[r2SCAN+DMFT at 600 K with no U on the anions, paramagnetic, at long wavelengths] Ni2O3 (R-3), double counting: following, bands: r2scan, kelvin: 600, wavelength: 633: static electronic refractive index (DFT+DMFT) = 4.69
[r2SCAN+DMFT at 600 K with no U on the anions, paramagnetic, at long wavelengths] VO (C2/m, #12), double counting: following, bands: r2scan, kelvin: 600, wavelength: 633: static electronic refractive index (DFT+DMFT) = 2.55
[r2SCAN+DMFT at 600 K with no U on the anions, paramagnetic, at long wavelengths] Cr3O4 (I4_1/amd, #141), double counting: following, bands: r2scan, kelvin: 600, wavelength: 633: static electronic refractive index (DFT+DMFT) = 2.36
[r2SCAN+DMFT at 600 K with no U on the anions, paramagnetic, at long wavelengths] Nb2V4O9 (P-1, #2): static electronic refractive index (DFT+DMFT) = 2.74
[PBEsol+DMFT at 600 K with U = 5.2 eV and no U on the anions, paramagnetic, at long wavelengths] FeRhO3 (R3c, #161), u: 5.2, double counting: following, bands: pbesol, kelvin: 600, wavelength: 633: static electronic refractive index (DFT+DMFT) = 3.24
[r2SCAN+DMFT at 600 K with a U on the anions, paramagnetic, at long wavelengths] BiVO3 (P2_1/c, #14), double counting: following, bands: r2scan, kelvin: 600, wavelength: 633: static electronic refractive index (DFT+DMFT) = 2.32
[r2SCAN+DMFT at 600 K with no U on the anions, paramagnetic, at long wavelengths] Pb2TiVO6 (P4mm), double counting: following, bands: r2scan, kelvin: 600, wavelength: 633: static electronic refractive index (DFT+DMFT) = 2.56
[r2SCAN+DMFT at 600 K with no U on the anions, paramagnetic, at long wavelengths] TlBiNiMnO6 (Pc, #7), double counting: following, bands: r2scan, kelvin: 600, wavelength: 633: static electronic refractive index (DFT+DMFT) = 2.95
[PBEsol+DMFT at 600 K with no U on the anions, paramagnetic, at long wavelengths] CaCo2Sb2O8 (Cmc2_1, #36), double counting: following, bands: pbesol, kelvin: 600, wavelength: 633: static electronic refractive index (DFT+DMFT) = 2.04
[r2SCAN+DMFT at 600 K with no U on the anions, paramagnetic, at long wavelengths] ilmenite-type NiTiO3, double counting: following, bands: r2scan, kelvin: 600, wavelength: 633: static electronic refractive index (DFT+DMFT) = 2.27
[r2SCAN+DMFT at 600 K with U = 4 eV and no U on the anions, paramagnetic, at long wavelengths] Ta2VO6 (P4_2/mnm, #136), u: 4.0, double counting: following, bands: r2scan, kelvin: 600, wavelength: 633: static electronic refractive index (DFT+DMFT) = 2.35
[PBEsol+DMFT at 600 K with no U on the anions, paramagnetic, at long wavelengths] Bi3FeO6 (Cmc21): static electronic refractive index (DFT+DMFT) = 2.58